DFT results

compound & system & theory & remark & A$_{iso}$(183W) of the atom with the highest spin population, q = +2 [MHz] \\
\hline
W_Ga near the a-HfO$_{2}$/a-InGa$_{3}$Zn$_{2}$O$_{8}$ interface & layer: amorphous InGa$_{3}$Zn$_{2}$O$_{8}$, distance from interface 2: 0.9 Å, bonded atoms: 4 O & HSE & one site in one model; this method missed its lab check & -143.6 \\